Calculations on the embedded four-layer slab with hexagonal stacking on (111) in SiC (carborundum) (F-43m, no. 216) (both interfaces combined) with HSE06 on r²SCAN geometries (remark: not checked against measurements) yield a fault energy per unit area of 32.6 mJ/m². With LDA on r²SCAN geometries, we obtain for the (110) antiphase boundary in BAs (boron monoarsenide) (F-43m, no. 216) (after in-plane rigid-body translation from the ideal structure, hole concentration 10×10²⁰ cm⁻³) (remark: not checked against measurements) a fault energy per unit area of 291 mJ/m². With HSE06 on r²SCAN geometries, we obtain for the coherent twin boundary with (111) as the twin plane in InP (indium monophosphide) (F-43m, no. 216) (rotation-type twin, free-carrier density 2×10²⁰ h⁺/cm³) (remark: not checked against measurements; the cell has little or no gap) a fault energy per unit area of 8.0 mJ/m². With r2SCAN, we obtain for the coherent twin boundary with (111) as the twin plane in ZnS (zinc monosulfide) (F-43m, no. 216) (rotation twin, in-plane biaxial strain of −2%) (remark: not checked against measurements) a fault energy per unit area of 3.1 mJ/m².